r²SCAN run on Si(100)-(2×1), with one H on each dimer atom, then modified (added HCl: 2.5 per nm²), recoil ejection of Cl from the surface, kick along the outward normal to the Cl atom, which has 1 Cl-Si bond to the surface and is outermost, 1.18 nm² cell at 0 K finished: Cl–Si internuclear separation for the bond holding it to the surface before the recoil is applied = 2.05 Å, Bader effective charge of the struck chlorine atom before momentum transfer = -0.75 e